Crystal; Theory; Remark; Result
C2/m Ni3Sn4(001) on R-3m MoB2(10-14); r²SCAN+rVV10; -; "ideal work of separation 2.50 J m⁻²; minimum atom–atom distance between film and substrate 2.03 Å; Φ(Ni3Sn4) − Φ(MoB2) -0.38 eV"
LiNbO2(0001) grown on ZnPdF6(0001); r²SCAN+rVV10; -; "ideal work of separation 2.92 J m⁻²; minimum atom–atom distance between film and substrate 1.80 Å; dipole potential step across the interface -7.03 eV"
P2/c GdTaO4(001) on F-43m BeSe(110); r²SCAN+rVV10; -; "ideal work of separation 1.10 J m⁻²; minimum atom–atom distance between film and substrate 1.61 Å; dipole potential step across the interface -1.77 eV"
AlGaN2(100) [wurtzite (11-20)] grown on Cs2PtC2(10-10); r²SCAN+rVV10; -; "ideal work of separation 0.31 J m⁻²; minimum atom–atom distance between film and substrate 3.45 Å; dipole potential step across the interface 1.14 eV"
BAs(110) grown on PbO(100); r²SCAN+rVV10; -; "ideal work of separation 0.27 J m⁻²; minimum atom–atom distance between film and substrate 3.48 Å; dipole potential step across the interface 0.22 eV"
F-43m BAs(110) on Pn-3m Ag2O(110); r²SCAN+rVV10; -; "ideal work of separation 1.95 J m⁻²; minimum atom–atom distance between film and substrate 1.39 Å; dipole potential step across the interface 1.00 eV"
orthorhombic BaTiO3(010) grown on CaP(10-10); r²SCAN+rVV10; -; "ideal work of separation 1.21 J m⁻²; minimum atom–atom distance between film and substrate 1.67 Å; dipole potential step across the interface 1.14 eV"
Ag2SO4(011) grown on NaTmS2(10-14); r²SCAN+rVV10; -; "ideal work of separation 1.01 J m⁻²; minimum atom–atom distance between film and substrate 2.17 Å; dipole potential step across the interface 0.64 eV"
Pmc21 AlInN2(100) [wurtzite (11-20)] on I41/amd LuVO4(110); r²SCAN+rVV10; -; "ideal work of separation 1.78 J m⁻²; minimum atom–atom distance between film and substrate 1.78 Å; dipole potential step across the interface 0.68 eV"
Ibam Ba2ZnAs2(110) on Cmcm Sr3Sn2O7(100); r²SCAN+rVV10; -; "ideal work of separation 0.50 J m⁻²; minimum atom–atom distance between film and substrate 2.65 Å; dipole potential step across the interface 0.61 eV"
I4/mcm Ta2Si(101) on Imma NiFe2O4(100) [spinel (110)]; r²SCAN+rVV10; this method failed a lab check: work of separation; ideal work of separation 3.16 J m⁻²
YB-terminated YB2(11−21) (aluminium diboride type)–Ba(110) interface; r²SCAN+rVV10; -; "ideal work of separation 1.74 J m⁻²; work of adhesion (limited to the metal's work of cohesion) 0.80 J m⁻²; contact angle 0 °; vertical distance across the interface 2.06 Å"